Formula & Symmetry & Theory & Real part ε1 of the complex permittivity for 633 nm light & Imaginary permittivity ε″ at 633 nm \\
\hline
Y₂TiPd₉ & P4/mmm, no. 123 & r2SCAN & 2.9 & 28 \\
BaAg₂ & I4₁/amd, no. 141 & r2SCAN & -9.9 & 15 \\
Y₄Rh₃Zn & Pmmm, no. 47 & r2SCAN & -6.5 & 11 \\
Li₅Hg₃ & Cmmm, no. 65 & r2SCAN & -21 & 11 \\
SrRuSn₄ & I4/mcm, no. 140 & r2SCAN & 3.5 & 12 \\
CaLaAuSi3 & Fmmm & r2SCAN & 12 & 16 \\
PaRu₃Ga₂ & P-3m1, no. 164 & r2SCAN & 11 & 22 \\
YScAu₄Zn₂ & R-3m, no. 166 & r2SCAN & -8.1 & 9.3 \\
SrLaAgSi₃ & Fmmm, no. 69 & r2SCAN & 12 & 15 \\
Mg₆GaSn₂ & Immm, no. 71 & r2SCAN & 22 & 3.6 \\
PtSbSe & P3m1, no. 156 & r2SCAN & 2.1 & 31 \\
Zr₃Pd₂Ga₄ & C2/m, no. 12 & r2SCAN & 3.4 & 18 \\